Computed values

DFT-r2SCAN gives Al4 Co5 Fe2 Mn1 (I4/mmm, tetragonal) a density of states within about 0.4 eV of the Fermi level of 0.320 states/eV per atom, a spin polarisation near the Fermi level of 14.87 %, a highest zone-centre vibration of the computed cell of 382.9 cm⁻¹, a largest spin moment on one atom of 3.344 μB and an energy of mixing from FeCo3Al2 and FeMn3Al2 in the P4/mmm structure of 25.21 meV/atom.

HSE12 gives In3 Ru6 Ta1 Zr2 (Cmmm, orthorhombic) a density of states within about 0.4 eV of the Fermi level of 0.272 states/eV per atom.

WC gives Mn1 Ti1 V2 (Immm, orthorhombic) a density of states within about 0.4 eV of the Fermi level of 1.041 states/eV per atom.

TM predicts that Ti3AlC2 MAX phase has a density of states within about 0.4 eV of the Fermi level of 0.317 states/eV per atom.

DFT-PBEsol gives CTi2 (P-3m1) a density of states within about 0.4 eV of the Fermi level of 0.851 states/eV per atom, a Drude plasma energy (mean over directions) of 3.323 eV, a Drude plasma energy (in the basal plane) of 3.691 eV, a Drude plasma energy (along c) of 2.426 eV, a resistivity times mean free path, ρλ (mean over directions) of 14.72 10⁻¹⁶ Ω m² and a resistivity times mean free path, ρλ (in the basal plane) of 11.94 10⁻¹⁶ Ω m².

DFT-r2SCAN gives Co1 Fe2 Ni1 P4 Pd4 (I-42m, tetragonal) (+4.5% shear strain between [100] and [001]) a density of states within about 0.4 eV of the Fermi level of 0.360 states/eV per atom, an energy relative to the unstrained cell of 3.445 meV/atom and a shear stress of 2.019 GPa.

DFT-r2SCAN predicts that Ge1 Hf1 Ta1 (P4/nmm, tetragonal) has a density of states within about 0.4 eV of the Fermi level of 0.361 states/eV per atom.

optB88-vdW gives LuOs2Si2 (I4/mmm) a density of states within about 0.4 eV of the Fermi level of 0.553 states/eV per atom.

r2SCAN+D3(BJ)-ATM predicts that Al2 Ru1 Sc3 (P4/mmm, tetragonal) has a density of states within about 0.4 eV of the Fermi level of 0.354 states/eV per atom.

DFT-HSE06 gives Sn4PbGeSi2 (I-4) a density of states within about 0.4 eV of the Fermi level of 0.028 states/eV per atom and an energy of mixing from Sn2GeSi and Sn2PbSi in the I-42d structure of 15.18 meV/atom.

r2SCAN+rVV10 gives Al4 Co6 Nb1 Ta1 (I4/mmm, tetragonal) (-0.75% biaxial strain in the (001) plane) a density of states within about 0.4 eV of the Fermi level of 0.474 states/eV per atom, an energy relative to the unstrained cell of 1.769 meV/atom and a mean in-plane stress, positive in tension of -2.986 GPa.

HISS predicts that Ba2 Pt1 Sr3 (C2/m, monoclinic) has a density of states within about 0.4 eV of the Fermi level of 0.803 states/eV per atom.

rev-vdW-DF2 predicts that In1 Pd9 Sb2 (P-3m1, trigonal) (+6.75% shear strain between [0001] and [1-100]) has a density of states within about 0.4 eV of the Fermi level of 0.406 states/eV per atom, an energy relative to the unstrained cell of 10.40 meV/atom and a shear stress of 2.844 GPa.

SOGGA gives Ag1 Au1 Ca6 Ga4 (I4/mmm, tetragonal) a density of states within about 0.4 eV of the Fermi level of 0.505 states/eV per atom.

DFT-PBEsol predicts that A15 Nb3Au has a density of states within about 0.4 eV of the Fermi level of 1.151 states/eV per atom, a shear modulus (Hill average) of 69.25 GPa, a Young's modulus (Hill average) of 186.4 GPa, an elastic constant C11 of 370.4 GPa, an elastic constant C12 of 116.8 GPa and an elastic constant C44 of 45.08 GPa.

rVV10 gives Al1 Pd3 (R-3m, rhombohedral) a density of states within about 0.4 eV of the Fermi level of 0.749 states/eV per atom.

optB86b-vdW predicts that As1 La1 N1 Ni2 (Cmcm, orthorhombic) has a density of states within about 0.4 eV of the Fermi level of 0.701 states/eV per atom.

DFT-HSE06 gives Hf1 Mo1 N3 Ti1 (P-3m1, trigonal) a density of states within about 0.4 eV of the Fermi level of 0.377 states/eV per atom.

N12 gives Cu1 Ga3 In2 O6 (C2/m, monoclinic) (-3% biaxial strain in the (001) plane) a density of states within about 0.4 eV of the Fermi level of 0.218 states/eV per atom.

DFT-HSE06 predicts that Au6 Se6 Te1 (R-3m, rhombohedral) has a density of states within about 0.4 eV of the Fermi level of 0.340 states/eV per atom.

DFT-PBEsol predicts that Cu6 Ta1 V1 Zn4 (I4/mmm, tetragonal) has a density of states within about 0.4 eV of the Fermi level of 0.489 states/eV per atom.

DFT-r2SCAN gives Hf4 S5 Te3 (P3m1, trigonal) (on the lattice of Ti4S5Te3) a density of states within about 0.4 eV of the Fermi level of 0.257 states/eV per atom.

TASK predicts that Pb9 Si1 Sn2 (P3m1, trigonal) has a density of states within about 0.4 eV of the Fermi level of 0.201 states/eV per atom.

OFR2 gives Au1 V2 (P-1, triclinic) a density of states within about 0.4 eV of the Fermi level of 1.019 states/eV per atom.